First-principles data

- BCl3 adsorbed on bare Ti(0001), coverage 0.84 per nm², reacted: split into B (on Ti) and 3 × Cl (on Ti), 3 B-Cl bonds opened: vdW-DF2 (remark: the same calculation in r2SCAN+rVV10 missed its lab check; other products may be lower) reactive adsorption energy from the gas (negative if exothermic) -6.26 eV
- Si₂H₆/θ-TaN(0001), bare Ta termination, coverage 1.12 per nm², reacted: split into 2 × SiH3 (on Ta), 1 Si-Si bond opened: RPBE (remark: the same calculation in r2SCAN+rVV10 missed its lab check; the surface is metastable, as it has a lower form; other products may be lower) reactive adsorption energy from the gas (negative if exothermic) -4.43 eV